Computed values

Experiment gives unstrained Be12 Ta1 (I4/mmm) a density of 4.18 g/cm³ (given as specific gravity). Experiment gives unstrained Be12 Ta1 (ThMn12 type, I4/mmm) a = 7.322, c = 4.247 Å (X-ray diffraction). PBEsol gives Be12 Ta1 (space group I4/mmm, No. 139) (+1.5% (100) biaxial strain) a length of lattice vector c of 4.262 Å, a ρ_calc of 4.165 g/cm3, a mean NN distance of 2.183 Å, a minimum first-shell distance around Ta of 2.561 Å, a distance from tantalum to the furthest atom in its first coordination sphere of 2.810 Å and a strain perpendicular to the (100) plane of -0.215 %.
LDA gives Ge1 Si3 (space group P3m1, No. 156) (+2% (10-10) biaxial strain) a length of lattice vector c of 6.476 Å, a ρ_calc of 3.113 g/cm3, a mean NN distance of 2.366 Å, a minimum first-shell distance around Ge of 2.375 Å, a distance from germanium to the furthest atom in its first coordination sphere of 2.435 Å and a strain perpendicular to the (10-10) plane of -0.876 %.
PBE predicts that Ge1 Hf1 O8 Si1 Zr1 (space group I-4, No. 82) (under uniaxial strain of +1.5% in the [100] direction) has a length of lattice vector c of 10.57 Å, a ρ_calc of 6.647 g/cm3, a mean NN distance of 1.803 Å, a minimum first-shell distance around Zr of 2.192 Å, a distance from zirconium to the furthest atom in its first coordination sphere of 2.257 Å and a mean ε_trans of -0.480 %.
LDA predicts that Nb1 O4 W1 (space group I-4m2, No. 119) (under uniaxial strain of +0.75% in the [100] direction) has a length of lattice vector c of 8.326 Å, a ρ_calc of 8.735 g/cm3, a mean NN distance of 1.970 Å, a minimum first-shell distance around O of 1.964 Å, a distance from oxygen to the furthest atom in its first coordination sphere of 2.118 Å and a mean ε_trans of -0.088 %.